DFT results

With DFT (r2SCAN), we obtain for substitutional Ta on the Si site at the 90° Shockley partial dislocation in Si [#227] (Burgers vector 1/6⟨112⟩, line along ⟨110⟩, glide plane (111), core structure: glide set, with the single-period reconstruction, one defect per 15.4 Å of line) a d_NN(Ta), bulk, q = 0 of 2.50 Å, a q_Löwdin(Ta), bulk, defect charge 0 of 0.65 e, a Hirshfeld μ(Ta), bulk site, charge state 0 of 0.65 μ_B and a bulk defect relaxation volume (q = 0) of 9.9 Å^3.